DFT results

inward B diffusion at Cu(110), θ_B = 1.8 atoms/nm², lowest surface minimum → lowest subsurface minimum ≤ 2.15 Å deep by rev-vdW-DF2 (remark: not checked against measurements; the saddle leads to a state with a displaced host atom) -> overall classical barrier height (ZPE excluded) 0.25 eV, ZPE correction to the activation energy -0.02 eV, pre-exponential factor at 300 °C 7.1e+12 s⁻¹
IrO2 in P42/mnm, La migration by the vacancy mechanism, on Ir's site, paired with a vacancy of Ir by RPBE on r2SCAN geometries (remark: not checked against measurements; a structure wasn't relaxed in its final electronic state; activation energies built on it missed their lab check) -> energy barrier for migration parallel to [001] 4.20 eV, upper bound on the migration barrier for three-dimensional diffusion 4.24 eV, peak energy of the highest impurity–vacancy exchange step, measured from the most strongly bound impurity–vacancy pair 2.17 eV
clean silicon (001) 2×1 surface under an equibiaxial in-plane strain of +1.5%, reaction SiH3CH3(g) → SiH2CH3* + H* (dissociative adsorption) at the two atoms of one dimer (bare Si and bare Si), 2.44 nm² surface cell by transition-state theory on HSE06-D3(BJ)//r2SCAN+rVV10 (remark: r2SCAN+rVV10 missed its lab check on barriers) -> common logarithm of the rate constant in s⁻¹ for the adsorbed reactant to cross the barrier at 400 °C 9.8, common logarithm of the rate constant in s⁻¹ for the adsorbed reactant to cross the barrier at 600 °C 10.3
one Nb atom on free-standing monolayer 1T-SnS2 with one S vacancy in the upper face by HSE06+rVV10 on r2SCAN+rVV10 geometries (remark: the same calculation in r2SCAN+rVV10 missed its lab check; may not be converged) -> energy at the top of the pass-through barrier, relative to the atom far from the sheet -5.28 eV, transition-state energy for passing through the sheet, relative to an adatom on the pristine sheet 0.08 eV
gas-phase proton-transfer reaction TiI₄ + CH₃SH → Ti(CH₃S)I₃ + HI by transition-state theory with Eckart tunneling on r2SCAN-D4//ωB97X-D3(BJ) (remark: the same calculation in ωB97M-V missed its lab check on rates) -> decadic logarithm of the reaction rate constant in cm³ per molecule per second at 100 °C in the high-pressure limit -22.7, decadic logarithm of the reaction rate constant in cm³ per molecule per second at 200 °C in the high-pressure limit -20.8, decadic logarithm of the reaction rate constant in cm³ per molecule per second at 300 °C in the high-pressure limit -19.5, decadic logarithm of the reaction rate constant in cm³ per molecule per second at 400 °C in the high-pressure limit -18.5
a-As$_{2}$Se$_{3}$, one CO2 molecule, at the migration bottleneck of one glass model, centred 2.23 Å from the nearest atom before gas insertion, tightest contact 2.92 Å from guest C to host As by r2SCAN+rVV10 (remark: not checked against measurements; a learned potential made the glass; a lower path may be missing) -> energy barrier for permeation from the gas phase to the highest saddle point on the most favourable path through the glass 0.93 eV, overall diffusion barrier along the optimal minimum-energy path (MEP) through the glass, referenced to the lowest-energy site 1.14 eV, ΔZPE (permeation barrier) 0.02 eV
AuAl2 in Fm-3m, free-standing 0.21 nm thick (110) film, 1 atomic layer, 300 K, current along [1-10] by DFT (r2SCAN) (remark: not checked against measurements) -> width-normalised Sharvin conductance G$_{Sh}$/W 4.63 G₀/nm, area-normalized ballistic conductance 1.69 ×10¹⁵ S/m², ballistic conductance per area normalized to the bulk value 2.37, fraction of bulk conductivity at the same constant scattering time 1.94
Cl-elimination step cyclo[CH(SiCl)CHCHCHCH]* → cyclo[CH(Si)CHCHCHCH]* + Cl* on a Ti$_{5}$Si$_{3}$(0001) slab with Si/Ti termination by rev-vdW-DF2 (remark: not checked against measurements; the program warned about an electronic state) -> surface reaction energy ΔE, each adsorbate in its own cell -1.25 eV
the reaction Nb(CH3)3Cl2(g) + 9/4 SiH3CH3(g) → NbSi2(s) + 1/4 SiCl2(g) + 21/4 CH4(g) + 3/2 HCl(g) by optB88-vdW//rev-vdW-DF2 (remark: this method missed its lab check, putting depositions too far uphill) -> reaction energy without zero-point or thermal corrections -3.23 eV, reaction free energy ΔG(T = 200 °C, p$_{i}$ = 1 bar for each gas) -4.70 eV, reaction free energy ΔG(T = 300 °C, p$_{i}$ = 1 bar for each gas) -5.06 eV, reaction free energy ΔG(T = 400 °C, p$_{i}$ = 1 bar for each gas) -5.40 eV
GaN(0001) with every outermost Ga singly capped (NH$_{2}$:NH$_{3}$ = 3:1), etch step *Ga + *NH2 + HF(g) + NH3(g) → *Ga-F + NH3(g) + NH3(g) (HF turning NH2 into NH3, with NH3 as the proton's relay), 1.05 nm² surface cell by r2SCAN+rVV10 (remark: not checked against measurements; the polar slab has an unscreened field) -> activation barrier from an intermediate 1.26 eV, transition-state energy relative to the separated reactants -0.13 eV, barrier for the reverse step, starting from an intermediate 0.76 eV
diffusive transport of O in a bulk bcc Ta matrix by RPBE (remark: the same calculation in r2SCAN missed its lab check) -> energy of substitutional O relative to the lowest-energy O configuration there 1.92 eV, energy of the O interstitial relative to the lowest-energy O configuration there 0.00 eV
non-crystalline In–Ga–Zn oxide with [In]:[Ga]:[Zn] = 2:3:1, Ga atom (bonded to 4 O; 3.37 Å from the defect) at interstitial H (charge +1; as a hydroxyl; nearest metals Ga at 2.6 Å, Zn at 2.6 Å, In at 2.7 Å, In at 2.7 Å and In at 2.7 Å) by LAK on r2SCAN geometries (remark: such values missed their lab check; a learned potential made the glass; the structure isn't a minimum in HSE06; includes a lasting rearrangement of the glass) -> quadrupole interaction constant C_Q of the ⁷¹Ga nucleus -8.1 MHz
cubic ordered Ga$_{0.25}$Al$_{0.75}$P in P-43m, As at the Al position (As$_{Al}$), ordered alloy by hybrid DFT (HSE06) -> ZPL energy for electron capture by the +2 charge state 1.32 eV, E$_{rel}$ (e⁻ capture at q = +2) 0.23 eV, average phonon energy ⟨ħω⟩ for electron trapping at a defect of charge +2 42 meV, lower bound on the electron–phonon coupling strength (Huang–Rhys S) for electron capture at defect charge +2 5.5, classical barrier for nonradiative electron capture in the +2 charge state 1.25 eV, emission peak energy for radiative electron capture in charge state +2 1.08 eV
quartz (SiO$_{2}$) in P3$_{2}$21, Na in an interstitial position neighboring Hf at the Si position (Na$_{i}$–Hf$_{Si}$), q = +1 by DFT (r2SCAN) (remark: such values missed their lab check) -> initial-state O 1s BE shift vs. pristine bulk (one atom, 1.3 Å from defect center) 0.74 eV, initial-state O 1s BE shift vs. pristine bulk (one atom, 2.2 Å from defect center) 0.47 eV, initial-state O 1s BE shift vs. pristine bulk (one atom, 2.4 Å from defect center) 1.37 eV, initial-state Si 2p BE shift vs. pristine bulk (one atom, 2.6 Å from defect center) 0.81 eV, initial-state O 1s BE shift vs. pristine bulk (one atom, 2.6 Å from defect center) 1.15 eV, initial-state O 1s BE shift vs. pristine bulk (one atom, 2.7 Å from defect center) 0.42 eV
amorphous In-Ga-Zn oxide (In:Ga:Zn = 1:4:1), O atom (bonded to 2 Ga and 1 Zn; 2.81 Å from the defect) at an O vacancy with one H 3.1 Å away (charge -1; as H on metal; the missing O was bonded to 3 Ga; the metals nearest to the vacant site are Ga at 1.6 Å, Ga at 2.3 Å, Ga at 2.6 Å, Ga at 3.0 Å and Zn at 3.2 Å) by LAK on r2SCAN geometries (remark: such values missed their lab check; a learned potential made the glass; it may ionize in a larger cell; metals trap two of the electrons, and in HSE06 such forms are almost never as stable as charge +1; includes a lasting rearrangement of the glass) -> C_Q(¹⁷O) 5.33 MHz
Ga replacing Si near the interface of an amorphous SiO$_{2}$ layer on amorphous InGaZnO$_{4}$, d = 1.0 Å from interface 2 into a-SiO$_{2}$, local coordination 4 × O by hybrid DFT (HSE06) (remark: one site in one model) -> integrated spin density in charge state +1 0.00 μ_B, nearest-neighbor distance of the Ga atom, to O, charge state +1 1.799 angstrom, Q(Ga) from IAO analysis, charge state +1 1.22 e
oxygen vacancy in amorphous In–Ga–O (In:Ga = 3:1) by HISS (remark: a learned potential made the glass; not checked against measurements) -> standard deviation across samples of the long-range diffusion barrier starting from the lowest-energy site, charge +2 0.25 eV
aqueous-phase hydrolysis of the Ge-O linkage by H$_{3}$O⁺ in the Ge(OH)$_{3}$-OGe(OH)$_{3}$ cluster representing GeO$_{2}$, 1 further explicit water, etchant at 1 mol/L, associative path by PBE0-D3(BJ)/SMD//B3LYP-D4 (remark: this method missed its lab check; with so few waters the separated reactants lie too high, so the etchant seems too reactive) -> Gibbs free energy of association of the separated reactants into the reactant complex at 25 °C 11.0 kJ/mol, Gibbs free energy of the first transition state (Ge-O bond formation) relative to the separated reactants at 25 °C 30.5 kJ/mol, Gibbs free energy of the first intermediate (adduct) relative to the separated reactants at 25 °C 29.1 kJ/mol, Gibbs free energy of the second transition state (H transfer) relative to the separated reactants at 25 °C 46.8 kJ/mol, G(INT2, adduct) − G(separated reactants) at 25 °C 39.6 kJ/mol, ΔG‡ for Ge-O cleavage with H transfer via TS3 measured from the separated reactants at 25 °C 51.5 kJ/mol
single Nb atom adsorbed at the B step edge (triangular microfacet) of Ru(0001) by transition-state theory on r2SCAN+rVV10 with PBEsol's prefactor (remark: this method missed its lab check on barriers; the slab's magnetism may be an artefact; the prefactor is assumed, and may be tenfold off) -> exchange-mediated step-descent rate per path, 25 °C 9900 s⁻¹, exchange-mediated step-descent rate per path, 100 °C 500000 s⁻¹, exchange-mediated step-descent rate per path, 250 °C 4.4e+07 s⁻¹, exchange-mediated step-descent rate per path, 400 °C 5.2e+08 s⁻¹
(0001)-oriented α-Al$_{2}$O$_{3}$ with a hydroxylated surface (15.3 bridging OH sites/nm²), band of the bend of OH bonded to two Al (mixed with the rock of CH3 bonded to Al; the 4th highest in wavenumber of 4 such; one mode per cell) at the reacting site after the step O-SiMe3* + AlMe3 → O-AlMe2* + SiMe4 (earlier: SiMe3(NMe2) binds at O-H and loses NMe2 as HNMe2), cell area 1.4 nm² by DFT (PBEsol) (remark: not checked against measurements; the product may have lower forms; less sure, as it couples to atoms that were held) -> surface-normal component of the infrared intensity per cell 0.4 km/mol
bare MgO(100), N atom (in a molecule with no bond to the surface; bonded to 2 C and Hf; one of 3 alike) of intact adsorbed HfCp(NMe2)3, coverage 0.71 per nm² by r2SCAN ΔSCF on r2SCAN+rVV10 geometries (remark: not checked against measurements) -> nitrogen 1s core-electron binding-energy shift relative to N bonded to 2 C and Hf in gaseous HfCp(NMe2)3, averaged over 3 such atoms 0.09 eV, initial-state N 1s chemical shift relative to N bonded to 2 C and Hf in gaseous HfCp(NMe2)3, averaged over 3 such sites 0.96 eV, core-hole screening contribution to the nitrogen 1s shift relative to N bonded to 2 C and Hf in gaseous HfCp(NMe2)3, mean of 3 such atoms -0.87 eV
monoclinic InGaZnO$_{4}$ in P2/m, W at the In position (W$_{In}$), Ga and Zn ordered in rows, charge +1, spin 1, on the In site with 6 O at a mean 2.19 Å, about C2h symmetry, nucleus: Zn with 4 O at 1.96 to 2.04 Å, 3.55 Å from the atom with the most spin, mean of 4 alike by DD-PBE0 on HSE06 geometries (remark: sensitive to the k-mesh; the isotropic part lacks core polarization) -> isotropic hyperfine coupling constant of ⁶⁷Zn 2.87 MHz, axial hyperfine parameter b(⁶⁷Zn) (where A∥ = a + 2b) 0.17 MHz
[Sb(C$_{6}$H$_{4}$O$_{2}$)(OH)$_{4}$]⁻ in aqueous solution, octahedral, singlet, ligand bound by 2 phenolic O; ligand, in any protonation state: catecholate by B3LYP-D4/C-PCM with no outer waters -> highest harmonic vibrational frequency 3773 cm⁻¹
anatase TiO2 in I41/amd, Cr on Ti's site, net spin 2 μB at charge +2 and 1 μB at charge +1 by HISS (remark: the same atoms are lower as another defect; the spin is unsure) -> configuration-coordinate difference ΔQ between the q = +2 and q = +1 equilibrium geometries 2.43 amu^½ Å, maximum atomic displacement between charge states +2 and +1 0.21 angstrom